Formula	Space group	System	Method	Remark	Result
SiC (carborundum)	#156	+1% strain applied along the [0001] axis	PET-OMat-S (machine-learned potential)	-	strain energy 1.634 meV per atom; axial stress under uniaxial loading (tensile positive) 5.031 GPa
alpha-AuO2F6	-	-3% [100] uniaxial strain, lateral dimensions fixed	r2SCAN+D3(BJ)	-	strain energy 2.821 meV per atom; axial stress under uniaxial loading (tensile positive) -1.385 GPa
A-type Y2O3	P-3m1	+2% biaxial strain in the (10-10) plane	LDA	-	strain energy 4.948 meV per atom; average in-plane stress (σxx + σyy)/2 (tensile > 0) 3.046 GPa
Sc2Ge2Te5	#164	+2% strain applied along the [1-100] axis	LDA (VWN)	doubtful: it includes the strain energy of another functional's geometry	strain energy 7.300 meV per atom